First-principles data

Crystal	Space group	Case	Theory	Result
Ti2Cu3Al3	Pmmm, #47	neutral Ti on the Al site (TiAl) (site 1 of 3), calculated in a cell of 32 atoms	r²SCAN	mean outward displacement of first-shell atoms from the defect site 0.019 angstrom; largest displacement of a host atom 0.046 angstrom
KCdCO3F	P-6c2, #188	Cl at the O position (ClO), sublattice concentration 1/18	r²SCAN	ΔE_sub 4.47 eV